Computed values

When an isolated sheet of Fe₃GeTe₂ (space group P6₃/mmc) (1 layer) is calculated with LDA, the calculated energy gap is 0.0 eV.